{"compound": "bare θ-TaN(0001), ending in Ta", "system": "ordered monolayer of the thiol C8H18S (R-SH → RS* + ½ H2, R = octyl), 4.48 molecules per nm², 1 per cell", "method": "rev-vdW-DF2", "remark": "not checked against measurements", "bare-surface work function Φ_0 [eV]": 5.31}
{"compound": "additional boron atom in the amorphous Ru50Ti50 matrix", "system": "initial guess: largest voids, structure relaxed, mean across sites", "method": "RPBE on r²SCAN geometries", "remark": "not checked against measurements; a learned potential made the glass; an estimate, as the glass settled further at some sites", "formation energy in the B-rich limit (bulk B reference) [eV]": -0.68, "dissolution energy at the saddle point of the lowest-barrier hop, relative to bulk B [eV]": 0.07}